Simulation summary

gas-phase oxygen transfer Pt(CH3)2(cod) + N2O → PtO(CH3)2(cod) + N2, cod: 1,5-cyclooctadiene by transition-state theory with Eckart tunneling on ωB97M-V//ωB97X-D3(BJ) (remark: this method missed its lab check on rates) -> log10 of the reaction probability per collision (100 °C, high-pressure limit) -31.1, log10 of the reaction probability per collision (200 °C, high-pressure limit) -25.2, log10 of the reaction probability per collision (300 °C, high-pressure limit) -21.4, log10 of the reaction probability per collision (400 °C, high-pressure limit) -18.7
bare TiN(100), reaction [CH3O]* + Ru(tmm)(CO)3 → [CH3O]Ru(tmm)(CO)2* + CO (Ru(tmm)(CO)3 = tricarbonyl(trimethylenemethane)ruthenium) at a full inhibitor layer of trimethoxy(propyl)silane (bound by Si(nPr)(OMe)3 → SiC5H13O2* + CH3O*; 1.7 per nm²), 1.78 nm² cell, gas at 10 Pa by transition-state theory on r2SCAN+rVV10 (remark: not checked against measurements; from a constrained structure, not a true saddle; the constraint may raise the top; with estimated vibrations) -> log10 of the reaction probability per collision (250 °C) -21.8
methylated amorphous SiO$_2$ with 2.8 × 10¹⁴ Si-CH$_3$/cm² and 1.4 × 10¹⁴ OH/cm² (SiOCH model), reaction O-H* + Ti(NMe2)4 → O-Ti(NMe2)3* + HNMe2 (Ti(NMe2)4 = tetrakis(dimethylamido)titanium), 1.45 nm² surface unit cell, gas-phase pressure of 10 Pa by transition-state theory on optB88-vdW//r2SCAN+rVV10 (remark: r2SCAN+rVV10 missed its lab check on sticking probabilities; an upper limit; no saddle was found; one patch of a glass that a learned potential made; the slab may have a lower form) -> log10 of the reaction probability per collision (250 °C) 0.0
gas-phase reaction Hf(CH3)2Cp2 + cyclo[CH2SiH2CH2SiH2] → Hf(CH2SiH2CH2SiH2(cyclo[CHCHCHCHCH]))(CH3)2Cp, second reactant: a molecular model of a carbosilane ring of two Si; surface modeled: a low-k organosilicate by transition-state theory with Eckart tunneling on ωB97M-V//ωB97X-D3(BJ) (remark: not checked against measurements; another of the model's groups binds in the highest saddle, which may lie too low; part of the path wasn't followed, so the barrier may be higher) -> log10 of the reaction probability per collision (100 °C, high-pressure limit) -36.3, log10 of the reaction probability per collision (200 °C, high-pressure limit) -30.0, log10 of the reaction probability per collision (300 °C, high-pressure limit) -25.9, log10 of the reaction probability per collision (400 °C, high-pressure limit) -23.0
gas-phase ligand exchange Si(CH3)3(N(CH3)2) + AlCl3 → SiCl(CH3)3 + Al(N(CH3)2)Cl2 by transition-state theory with Eckart tunneling on ωB97M-V//ωB97X-D3(BJ) (remark: not checked against measurements; overstated, as the saddle lies below the reactants; the pair may be trapped as a complex) -> log10 of the reaction probability per collision (100 °C, high-pressure limit) -5.6, log10 of the reaction probability per collision (200 °C, high-pressure limit) -5.9, log10 of the reaction probability per collision (300 °C, high-pressure limit) -6.1, log10 of the reaction probability per collision (400 °C, high-pressure limit) -6.2
protolysis reaction TaCl$_5$(g) + (CH$_3$)$_3$CNH$_2$(g) → Ta((CH$_3$)$_3$CNH)Cl$_4$(g) + HCl(g) by transition-state theory with Eckart tunneling on ωB97M-V//ωB97X-D3(BJ) (remark: this method missed its lab check on rates) -> log10 of the reaction probability per collision (100 °C, high-pressure limit) -9.9, log10 of the reaction probability per collision (200 °C, high-pressure limit) -9.0, log10 of the reaction probability per collision (300 °C, high-pressure limit) -8.4, log10 of the reaction probability per collision (400 °C, high-pressure limit) -8.0
bimolecular oxidative-addition reaction between CuCl(g) and N$_2$H$_4$(g) producing Cu(NH$_2$)$_2$Cl(g) by transition-state theory with Eckart tunneling on ωB97M-V//ωB97X-D3(BJ) (remark: this method missed its lab check on rates; spin-contaminated; may be far slower at low pressure; the pair may be trapped as a complex) -> log10 of the reaction probability per collision (100 °C, high-pressure limit) -7.2, log10 of the reaction probability per collision (200 °C, high-pressure limit) -6.6, log10 of the reaction probability per collision (300 °C, high-pressure limit) -6.2, log10 of the reaction probability per collision (400 °C, high-pressure limit) -5.8
bare W(110), reaction Si(nPr)(OMe)3 → C6H15O3Si* + H* (by C-H scission; Si(nPr)(OMe)3 = trimethoxy(propyl)silane), 1.13 nm² cell, gas at 10 Pa by transition-state theory on r2SCAN+rVV10 (remark: this method missed its lab check on sticking probabilities; with estimated vibrations) -> log10 of the reaction probability per collision (250 °C) 0.0
protonolysis channel of the gas-phase TiBr4 + (CH3)2NNH2 reaction leading to Ti(CH3N(CH3)NH)Br3 + HBr by transition-state theory with Eckart tunneling on ωB97M-V//ωB97X-D3(BJ) (remark: this method missed its lab check on rates) -> log10 of the reaction probability per collision (100 °C, high-pressure limit) -6.8, log10 of the reaction probability per collision (200 °C, high-pressure limit) -6.6, log10 of the reaction probability per collision (300 °C, high-pressure limit) -6.5, log10 of the reaction probability per collision (400 °C, high-pressure limit) -6.4
the gas-phase reaction MoOF4 + SiF(OSiH3)3 → Mo(OSi(OSiH3)3)F5, second reactant: a molecular model of a fluoride; surface modeled: silica by transition-state theory with Eckart tunneling on ωB97M-V//ωB97X-D3(BJ) (ωB97X-V for some structures) (remark: not checked against measurements) -> log10 of the reaction probability per collision (100 °C, high-pressure limit) -23.4, log10 of the reaction probability per collision (200 °C, high-pressure limit) -19.8, log10 of the reaction probability per collision (300 °C, high-pressure limit) -17.5, log10 of the reaction probability per collision (400 °C, high-pressure limit) -15.8
amorphous HfO2 with 6.7 OH per nm², reaction OH* + Hhfac → hfac* + H2O (Hhfac = hexafluoroacetylacetone (enol)), 1.19 nm² cell, gas at 10 Pa by transition-state theory on rev-vdW-DF2//r2SCAN+rVV10 (remark: this method missed its lab check on sticking probabilities; one patch of a glass that a learned potential made; with estimated vibrations) -> log10 of the reaction probability per collision (250 °C) -2.0
vapor-phase conversion of PtCl2(CO)2 into PtH(CH3)Cl2(CO)2 via CH4 oxidative addition by transition-state theory with Eckart tunneling on ωB97M-V//ωB97X-D3(BJ) (remark: this method missed its lab check on rates; may be far slower at low pressure) -> log10 of the reaction probability per collision (100 °C, high-pressure limit) -33.2, log10 of the reaction probability per collision (200 °C, high-pressure limit) -26.9, log10 of the reaction probability per collision (300 °C, high-pressure limit) -22.8, log10 of the reaction probability per collision (400 °C, high-pressure limit) -19.8
amorphous Al$_2$O$_3$ with 7.2 OH/nm², reaction Mo(C6H6)2 → Mo(C6H6)* + C6H6 at a full inhibitor layer of (dimethylamino)trimethylsilane (bound by SiMe3(NMe2) + H* → SiC3H9* + C2H7N; 2.7 per nm²), less one molecule per cell,, 1.11 nm² surface unit cell, gas-phase pressure of 10 Pa by transition-state theory on HSE06-D3(BJ)//r2SCAN+rVV10 (remark: not checked against measurements; a structure isn't fully relaxed; from a constrained structure, not a true saddle; one patch of a glass that a learned potential made; the slab has a lower form; the true top may be higher; with estimated vibrations) -> log10 of the reaction probability per collision (250 °C) -13.2
bare Mo(110), reaction MoOCl4 → MoOCl3* + Cl* at a full inhibitor layer of (dimethylamino)trimethylsilane (bound by SiMe3(NMe2) → SiC5H14N* + ½ H2; 2.0 per nm²), 1.54 nm² cell, gas at 10 Pa by transition-state theory on rev-vdW-DF2//r2SCAN+rVV10 (remark: not checked against measurements; an upper limit; the inhibitors move aside, over an unknown barrier; with estimated vibrations) -> log10 of the reaction probability per collision (400 °C) 0.0
gas-phase reaction Ru(C2H5)Cp(CO) + Si(OH)3(Si(OH)3) → Ru(Si(OH)3)2(C2H5)Cp(CO), second reactant: a molecular model of an oxygen vacancy, which is an Si-Si bond; surface modeled: silica by transition-state theory with Eckart tunneling on ωB97M-V//ωB97X-D3(BJ) (remark: not checked against measurements) -> log10 of the reaction probability per collision (100 °C, high-pressure limit) -17.2, log10 of the reaction probability per collision (200 °C, high-pressure limit) -15.3, log10 of the reaction probability per collision (300 °C, high-pressure limit) -14.0, log10 of the reaction probability per collision (400 °C, high-pressure limit) -13.1
Ru(0001) (clean surface), reaction [C4H10O3P]* + MoCl5 → Cl* + [C4H10O3P]MoCl4* at a full inhibitor layer of butylphosphonic acid (bound by BuPO3H2 → PC4H10O3* + ½ H2; 5.7 per nm²), less one molecule per cell,, 1.57 nm² surface unit cell, gas-phase pressure of 10 Pa by transition-state theory on r2SCAN+rVV10 (remark: not checked against measurements; each molecule is taken to wait as the bound ion; from a constrained structure, not a true saddle; includes a rearrangement of the surface; the reference layer relaxed to a lower form; the top may be a constrained point on the way into the layer; with estimated vibrations) -> log10 of the reaction probability per collision (400 °C) 0.0
the gas-phase addition MoO2I2 + SiH4 → MoH(O)(SiH3O)I2 by transition-state theory with Eckart tunneling on ωB97M-V//ωB97X-D3(BJ) (remark: not checked against measurements; may be far slower at low pressure) -> log10 of the reaction probability per collision (100 °C, high-pressure limit) -16.2, log10 of the reaction probability per collision (200 °C, high-pressure limit) -13.7, log10 of the reaction probability per collision (300 °C, high-pressure limit) -12.0, log10 of the reaction probability per collision (400 °C, high-pressure limit) -10.8
a-MoO$_3$ with 4.1 OH/nm² (Mo native oxide model), reaction O-H* + HfCp(OMe)3 → O-Hf(C5H5)(OMe)2* + MeOH (HfCp(OMe)3 = (cyclopentadienyl)trimethoxohafnium), 1.46 nm² surface unit cell, gas-phase pressure of 10 Pa by transition-state theory on optB88-vdW//r2SCAN+rVV10 (remark: r2SCAN+rVV10 missed its lab check on sticking probabilities; an upper limit; from a constrained structure, not a true saddle; one patch of a glass that a learned potential made; with estimated vibrations) -> log10 of the reaction probability per collision (250 °C) 0.0
vapor-phase conversion of PtCl2(CO)2 into PtHCl3(CO)2 via HCl oxidative addition by transition-state theory with Eckart tunneling on ωB97M-V//ωB97X-D3(BJ) (remark: this method missed its lab check on rates; may be far slower at low pressure) -> log10 of the reaction probability per collision (100 °C, high-pressure limit) -31.9, log10 of the reaction probability per collision (200 °C, high-pressure limit) -26.0, log10 of the reaction probability per collision (300 °C, high-pressure limit) -22.1, log10 of the reaction probability per collision (400 °C, high-pressure limit) -19.4
vapor-phase conversion of SiCl(CH$_3$)$_3$ and Si$_2$H$_6$ into SiHCl(CH$_3$)$_2$ and CH$_3$SiH$_2$SiH$_3$ by exchange of ligands by transition-state theory with Eckart tunneling on ωB97M-V//ωB97X-D3(BJ) (remark: not checked against measurements) -> log10 of the reaction probability per collision (100 °C, high-pressure limit) -44.7, log10 of the reaction probability per collision (200 °C, high-pressure limit) -36.5, log10 of the reaction probability per collision (300 °C, high-pressure limit) -31.1, log10 of the reaction probability per collision (400 °C, high-pressure limit) -27.3
gas-phase reaction Hf(CH3)2Cp2 + Si(OH)(OSiH3)3 → Hf(OSi(OSiH3)3)(CH3)2Cp + CpH, second reactant: a molecular model of a lone silanol; surface modeled: silica by transition-state theory with Eckart tunneling on ωB97M-V//ωB97X-D3(BJ) (remark: not checked against measurements; part of the path wasn't followed, so the barrier may be higher) -> log10 of the reaction probability per collision (100 °C, high-pressure limit) -15.5, log10 of the reaction probability per collision (200 °C, high-pressure limit) -14.1, log10 of the reaction probability per collision (300 °C, high-pressure limit) -13.1, log10 of the reaction probability per collision (400 °C, high-pressure limit) -12.4
wurtzite CoO(0001) with 5.7 bridging OH per nm² (a model of cobalt's native oxide), reaction [C4H9S]* + MoCl5 → Cl* + [C4H9S]MoCl4 at a full inhibitor layer of butanethiol (bound by BuSH + OH* → C4H9S* + H2O; 5.7 per nm²), less one molecule per cell,, 1.40 nm² cell, gas at 10 Pa by transition-state theory on r2SCAN+rVV10 (remark: not checked against measurements; from a constrained structure, not a true saddle; its electronic state is in doubt; the top may be a constrained point on the way into the layer; with estimated vibrations) -> log10 of the reaction probability per collision (400 °C) -4.9
amorphous Si3N4 with 4.3 NH2 and 4.3 NH per nm², reaction N-H* + Hf(OtBu)4 → N-Hf(OtBu)3* + tBuOH (Hf(OtBu)4 = tetrakis(tert-butoxo)hafnium) at a full inhibitor layer of acetic acid (bound by AcOH + NH2* → C2H3O2* + NH3; 4.3 per nm²), 1.16 nm² cell, gas at 10 Pa by transition-state theory on ωB97M-V//r2SCAN+rVV10 (remark: not checked against measurements; from a constrained structure, not a true saddle; its edge-sharing tetrahedra may be unusually reactive; one patch of a glass that a learned potential made; the slab has a lower form; with estimated vibrations) -> log10 of the reaction probability per collision (250 °C) -22.5
gas-phase activation of NH$_3$ by Ir(Me-amd)(CO)$_2$ to give the oxidative addition product IrH(Me-amd)(NH$_2$)(CO)$_2$, Me-amd: N,N'-dimethylacetamidinate by transition-state theory with Eckart tunneling on ωB97M-V//ωB97X-D3(BJ) (remark: this method missed its lab check on rates; may be far slower at low pressure) -> log10 of the reaction probability per collision (100 °C, high-pressure limit) -25.2, log10 of the reaction probability per collision (200 °C, high-pressure limit) -21.0, log10 of the reaction probability per collision (300 °C, high-pressure limit) -18.1, log10 of the reaction probability per collision (400 °C, high-pressure limit) -16.0